According to DFT (r2SCAN), Ba2Pd6BAs (No. 166) has a mean Bader basin volume (Ba) of 24.2 Å³, a mean Bader basin volume (Pd) of 19.8 Å³, a mean Bader basin volume (B) of 7.0 Å³ and a mean Bader basin volume (As) of 21.2 Å³.
According to r²SCAN+rVV10, Cs2PbBr3F (No. 71) has a mean Bader basin volume (Cs) of 40.6 Å³, a mean Bader basin volume (Pb) of 23.4 Å³, a mean Bader basin volume (Br) of 43.9 Å³ and a mean Bader basin volume (F) of 20.3 Å³.
According to r²SCAN+rVV10, TlAuBr3 (thallium gold bromide) (No. 36) has a mean Bader basin volume (Tl) of 32.9 Å³, a mean Bader basin volume (Au) of 23.7 Å³ and a mean Bader basin volume (Br) of 33.3 Å³.
At the r²SCAN+rVV10 level, TlSbP2Se6 (P21) shows a mean Bader basin volume (Tl) of 29.8 Å³, a mean Bader basin volume (Sb) of 23.7 Å³, a mean Bader basin volume (P) of 14.9 Å³ and a mean Bader basin volume (Se) of 31.2 Å³.
At the DFT (r2SCAN) level, Y2Ru2Ga (Immm) shows a mean Bader basin volume (Y) of 15.7 Å³, a mean Bader basin volume (Ru) of 24.9 Å³ and a mean Bader basin volume (Ga) of 18.8 Å³.
According to DFT (r2SCAN), Zr3Rh2PdZnIn2 (No. 38) has a mean Bader basin volume (Zr) of 14.6 Å³, a mean Bader basin volume (Rh) of 22.9 Å³, a mean Bader basin volume (Pd) of 20.2 Å³, a mean Bader basin volume (Zn) of 15.0 Å³ and a mean Bader basin volume (In) of 20.2 Å³.
At the r²SCAN+rVV10 level, BaYPdSe3 (barium yttrium palladium selenide) (No. 62) shows a mean Bader basin volume (Ba) of 26.8 Å³, a mean Bader basin volume (Y) of 15.1 Å³, a mean Bader basin volume (Pd) of 19.4 Å³ and a mean Bader basin volume (Se) of 33.0 Å³.
At the DFT (r2SCAN) level, Ni8Pt6Al intermetallic (No. 2) shows a mean Bader basin volume (Ni) of 10.5 Å³, a mean Bader basin volume (Pt) of 17.2 Å³ and a mean Bader basin volume (Al) of 4.8 Å³.
At the DFT (r2SCAN) level, PtTi3N2 (platinum titanium nitride) (No. 194) shows a mean Bader basin volume (Pt) of 22.2 Å³, a mean Bader basin volume (Ti) of 8.5 Å³ and a mean Bader basin volume (N) of 11.2 Å³.
At the r²SCAN+U level, BaNdCo2O5 (P4/mmm) shows a mean Bader basin volume (Ba) of 21.7 Å³, a mean Bader basin volume (Nd) of 15.4 Å³, a mean Bader basin volume (Co) of 9.5 Å³ and a mean Bader basin volume (O) of 12.4 Å³.
At the r²SCAN+rVV10 level, BaB2S4 (No. 148) shows a mean Bader basin volume (Ba) of 28.1 Å³, a mean Bader basin volume (B) of 4.5 Å³ and a mean Bader basin volume (S) of 32.2 Å³.
According to DFT (r2SCAN), Pd7PtAu4 intermetallic (No. 2) has a mean Bader basin volume (Pd) of 15.0 Å³, a mean Bader basin volume (Pt) of 17.2 Å³ and a mean Bader basin volume (Au) of 17.0 Å³.
At the DFT (r2SCAN) level, Pd5Cu4Au4 (I4/m) shows a mean Bader basin volume (Pd) of 15.4 Å³, a mean Bader basin volume (Cu) of 11.0 Å³ and a mean Bader basin volume (Au) of 17.7 Å³.
At the DFT (r2SCAN) level, La2MgCu3 intermetallic (No. 164) shows a mean Bader basin volume (La) of 23.3 Å³, a mean Bader basin volume (Mg) of 8.0 Å³ and a mean Bader basin volume (Cu) of 25.1 Å³.
According to r²SCAN+rVV10, K2Ba3Cu2Sb2S10 (No. 12) has a mean Bader basin volume (K) of 21.6 Å³, a mean Bader basin volume (Ba) of 25.5 Å³, a mean Bader basin volume (Cu) of 13.0 Å³, a mean Bader basin volume (Sb) of 24.5 Å³ and a mean Bader basin volume (S) of 28.1 Å³.
At the DFT (r2SCAN) level, Ni6Ge2P (No. 189) shows a mean Bader basin volume (Ni) of 10.7 Å³, a mean Bader basin volume (Ge) of 13.4 Å³ and a mean Bader basin volume (P) of 12.0 Å³.
According to DFT (r2SCAN), Ba2Pt3Zn (Pmm2) has a mean Bader basin volume (Ba) of 26.0 Å³, a mean Bader basin volume (Pt) of 28.3 Å³ and a mean Bader basin volume (Zn) of 19.2 Å³.
According to r²SCAN+U, FeOF (No. 26) has a mean Bader basin volume (Fe) of 7.7 Å³, a mean Bader basin volume (O) of 12.9 Å³ and a mean Bader basin volume (F) of 12.4 Å³.
According to DFT (r2SCAN), Rh3PdSn4 intermetallic (No. 6) has a mean Bader basin volume (Rh) of 19.2 Å³, a mean Bader basin volume (Pd) of 19.2 Å³ and a mean Bader basin volume (Sn) of 18.5 Å³.
At the DFT (r2SCAN) level, Y7Cu2Te2 (yttrium copper telluride) (No. 44) shows a mean Bader basin volume (Y) of 21.4 Å³, a mean Bader basin volume (Cu) of 34.9 Å³ and a mean Bader basin volume (Te) of 40.3 Å³.
According to r²SCAN+rVV10, PtI3Br (Cc) has a mean Bader basin volume (Pt) of 18.1 Å³, a mean Bader basin volume (I) of 37.0 Å³ and a mean Bader basin volume (Br) of 35.3 Å³.
According to r²SCAN+rVV10, C13H9BrO (No. 2) has a mean Bader basin volume (C) of 10.6 Å³, a mean Bader basin volume (H) of 6.2 Å³, a mean Bader basin volume (O) of 17.4 Å³ and a mean Bader basin volume (Br) of 37.5 Å³.
According to DFT (r2SCAN), Ba3ZnSi2 (barium zinc silicide) (No. 14) has a mean Bader basin volume (Ba) of 34.1 Å³, a mean Bader basin volume (Zn) of 30.7 Å³ and a mean Bader basin volume (Si) of 46.5 Å³.
According to DFT (r2SCAN), MnNb4C2S4 (No. 10) has a mean Bader basin volume (Mn) of 10.7 Å³, a mean Bader basin volume (Nb) of 11.8 Å³, a mean Bader basin volume (C) of 12.0 Å³ and a mean Bader basin volume (S) of 22.0 Å³.
At the r²SCAN+U level, RaMn(SO4)2 (C2/m) shows a mean Bader basin volume (Ra) of 29.0 Å³, a mean Bader basin volume (Mn) of 10.0 Å³, a mean Bader basin volume (S) of 3.6 Å³ and a mean Bader basin volume (O) of 16.3 Å³.
At the DFT (r2SCAN) level, La2Cu2Au intermetallic (No. 12) shows a mean Bader basin volume (La) of 24.5 Å³, a mean Bader basin volume (Cu) of 21.5 Å³ and a mean Bader basin volume (Au) of 27.1 Å³.
At the DFT (r2SCAN) level, Hf2RhAl3 (P63/mmc) shows a mean Bader basin volume (Hf) of 16.2 Å³, a mean Bader basin volume (Rh) of 29.4 Å³ and a mean Bader basin volume (Al) of 12.7 Å³.
At the DFT (r2SCAN) level, Au8In2Al3 (Cmmm) shows a mean Bader basin volume (Au) of 24.7 Å³, a mean Bader basin volume (In) of 18.4 Å³ and a mean Bader basin volume (Al) of 5.8 Å³.
At the r²SCAN+rVV10 level, Cr2USe6 (chromium uranium selenide) (No. 12) shows a mean Bader basin volume (Cr) of 10.8 Å³, a mean Bader basin volume (U) of 18.8 Å³ and a mean Bader basin volume (Se) of 29.0 Å³.
According to r²SCAN+rVV10, ZnC2O4·2H2O (No. 15) has a mean Bader basin volume (Zn) of 8.9 Å³, a mean Bader basin volume (H) of 1.7 Å³, a mean Bader basin volume (C) of 5.0 Å³ and a mean Bader basin volume (O) of 15.0 Å³.
According to DFT (r2SCAN), PbMgHgF6 (lead magnesium mercury fluoride) (No. 163) has a mean Bader basin volume (Pb) of 22.5 Å³, a mean Bader basin volume (Mg) of 4.5 Å³, a mean Bader basin volume (Hg) of 19.1 Å³ and a mean Bader basin volume (F) of 15.8 Å³.
According to DFT (r2SCAN), La2PdScO6 (C2/m) has a mean Bader basin volume (La) of 18.4 Å³, a mean Bader basin volume (Pd) of 12.2 Å³, a mean Bader basin volume (Sc) of 8.0 Å³ and a mean Bader basin volume (O) of 12.6 Å³.